The H_i–B_Ga complex in zinc-blende gallium monoarsenide (charge 0, spin 1/2, about C3v symmetry, nucleus: As with 1 H at 2.02 Å and 3 Ga at 2.42 to 2.43 Å, with the most spin) was studied in DD-PBE0 on HSE06 geometries, where its ⁷⁵As NQCC equals 91.7 MHz and its Voronoi spin population of the atom equals 0.490 electrons.